Simulation summary

compound  space group  case  theory  remark  γ_surf [J m⁻²]
MgPtBe2  Cmcm  (021) surface  DFT-PBEsol  -  1.37
orthorhombic Pt3Zn2Ga  Pmmm, #47  (201) face  r2SCAN+rVV10  -  1.59
spinel CuCr2Te4  -  (210) face  DFT (r2SCAN)  -  0.63
cubic ZnIn6As4Se4  F-43m, #216  (100) face  r2SCAN+rVV10  may be polar  0.82